Calculated properties

cubic CsKS [F-43m] was studied in DFT (PBEsol), where its formation energy equals -1.05 eV/atom.